Calculated properties

| compound | symmetry | system | theory | remark | result |
|---|---|---|---|---|---|
| CaY2O4 | No. 63 | - | SevenNet-0 (machine-learned potential) | - | bulk modulus 110 GPa |
| Y2PtAg | No. 123 | (110) slab, d_slab = 5.0 Å | HSEsol | doubtful: it includes the strain energy of another functional's geometry | surface energy 1.1 J/m² |
| Ti5Sn | - | (100)-oriented slab, approximately 8 Å thick | r²SCAN | - | calculated band gap 0.0 eV |
| Al4As3Sb | Amm2 | neutral Al vacancy (site 2 of 5), 48-atom cell, from the pure elements | GGA-PBEsol | doubtful | defect formation energy 2.7 eV |